Compound, Space group, Case, Functional, Remark, Result
Ti10FeCo, I4/mmm, -, r2SCAN meta-GGA, -, density of states N(E) averaged over approximately EF ± 0.4 eV 1.210 states/eV per atom
Hg3 S4 Se2 Zn3, P3m1, -, B3PW91, -, computed minimum vertical band gap 1.053 eV
Mg2 S1 Te1, Cm, -, WC, doubtful: it includes the strain energy of another functional's geometry, formation energy -1.07 eV per atom
Cu1 O6 Zn5, P3m1, -, r2SCAN meta-GGA, -, density of states N(E) averaged over approximately EF ± 0.4 eV 0.181 states/eV per atom; electron spin polarization in an energy window around EF -69.95 %; max. atomic spin moment ms 0.627 μB
Bi2SbGaS6, R3m, -, r2SCAN+D3(BJ), doubtful, conduction-band effective mass 0.33 mₑ
Co3 Pt1, I4/mmm, -1.5% uniaxial deformation along [001], AM05, -, net magnetic moment μ 1.41 μB/atom
Sc6SnGeO4, C2/m, -, HSE06 hybrid DFT, -, computed band-gap energy 0.00 eV
Ta5In11, P4mm, -, MACE-MPA-0 (machine-learned potential), without LO-TO splitting, highest-frequency Γ mode without LO–TO splitting 170 cm^-1